Computed values

When low-density a-InGaZnO4 (4.75 g/cm³) with interstitial H (Fermi level at the conduction band edge, relative to ½H2) is calculated with HSE06 (remark: a learned potential made the glass; the activation energy is too high, to judge by measurements), the spread (σ) between samples of the lowest formation energy plus long-range migration barrier, charge +1 is 0.16 eV.